First-principles data

Compound & Symmetry & Case & Method & Calculated band gap [eV] & lab value \\
\hline
WNBr & - & sheet & DFT (LDA) & 0.00 & - \\
NbAlN$_{2}$ & P3m1 & - & MS2 & 0.00 & - \\
Sr$_{2}$ZrHfO$_{6}$ & Fm$\bar{3}$m & - & HSE06@PBE & 5.39 & - \\
AlB$_{5}$P$_{6}$ & P$\bar{6}$2m & at p = 2 GPa & PBE+D3(BJ) & 0.15 & - \\
Rh2NiCu2Al5 & C2/m & +0.8% uniaxial strain along [010] & DFT (PBEsol) & 0.00 & - \\
cubic ZrO$_{2}$ & - & - & hybrid DFT (HSE06) & 5.08 & band gap = 5.8 eV (cubic fluorite, indirect) \\
GaAlN$_{2}$ & Pm & - & HSE06@PBE & 3.07 & - \\
Ru$_{4}$GeSi$_{3}$ & R3 & uniaxial strain ε = -1.2% along [0001] & GW (G0W0@PBE) & 0.27 & - \\